hybrid DFT (HSE06) predicts that chalcopyrite SnCdP2 (I-42d) (under biaxial strain of -1% in the (100) plane) has an electron effective mass of 0.09 mₑ. Experimentally, unstrained SnCdP2 (chalcopyrite, I-42d) has an electron mass of 0.036 m_e (300 K).
TASK gives ZnNaAs (P63/mmc) an electron effective mass of 0.12 mₑ.